- Ta2SrBa3O9 (P-3m1), (0001) in-plane biaxial strain of -4.5%: MACE-MPA-0 (machine-learned potential) ΔE vs. the undeformed cell 42.81 meV per atom, average in-plane normal stress (+ tensile, − compressive) -10.27 GPa
- Ti2CN (R-3m), under biaxial strain of -3% in the (0001) plane, other dimensions fixed: GFN1-xTB (tight binding) ΔE vs. the undeformed cell 32.36 meV per atom, average in-plane normal stress (+ tensile, − compressive) -20.05 GPa